DFT results

## parallel bilayer of GaSe-type AlTe on InSe midway between AbbA BccB and AbbA CaaC stacking, stacking written from the bottom layer up, anion sites capitalized, lattice mismatch fully accommodated by strain
r²SCAN+rVV10 results
remark: not checked against measurements
stacking energy relative to AbbA BccB: 18.35 meV per unit cell
vertical distance between the nearest atomic planes of adjacent layers: 3.490 angstrom
electrostatic potential difference (vacuum above minus vacuum below): 99.3 mV

## parallel-stacked bilayer InSe halfway between the AbbA BccB and AbbA CaaC stackings, in-plane lattice strained +1% along both axes, site letters run upward, cations lowercase and anions uppercase
optB86b-vdW results
remark: not checked against measurements; sensitive to the choice of valence shells
stacking energy relative to AbbA BccB: 21.47 meV per unit cell
vertical distance between the nearest atomic planes of adjacent layers: 3.132 angstrom

## parallel bilayer of GaSe with its upper layer shifted 5/12 of the cell's long diagonal from AbbA AbbA stacking, sites lettered from the bottom, anions in capitals, AbbA BccB is at 1/3
r²SCAN+rVV10 results
remark: not checked against measurements
stacking energy relative to AbbA BccB: 7.81 meV per unit cell
vertical distance between the nearest atomic planes of adjacent layers: 3.368 angstrom
electrostatic potential difference (vacuum above minus vacuum below): -11.3 mV